DFT results

| crystal | space group | system | method | remark | result |
|---|---|---|---|---|---|
| NiAg | R-3m | +1% isotropic strain within the (11-20) plane | EAM (force field) | - | strain energy per atom 1.717 meV/atom; average in-plane stress (tensile positive) 1.896 GPa |
| SrCaSn2O6 | I-42m | - | LAK | - | calculated band-gap energy 3.1 eV |
| Ga2BAs3 | P3m1 | +3.6% isotropic strain within the (10-10) plane | PBE+D3 | - | strain energy per atom 26.76 meV/atom; average in-plane stress (tensile positive) 5.501 GPa |
| CsLaIrO4 | I4mm | fixed RbLaIrO4 cell | DFT (PBE) | - | N(E) within ~0.2 eV of EF 0.591 states/eV per atom |
| PtAuPd2Zn4 | Pmmm | - | DFT (PBE) | - | volume per atom 15 A^3/atom |
| KScIrO4 | I4mm | - | r2SCAN meta-GGA | doubtful: it includes the strain energy of another functional's geometry | enthalpy of formation -1.8 eV/atom |
| AlNbO4 | P-4m2 | - | WC | doubtful | average electron effective mass 0.68 m_0 |
| Al3BiAs2O12 | C2 | - | PW91 | - | calculated band-gap energy 1.9 eV |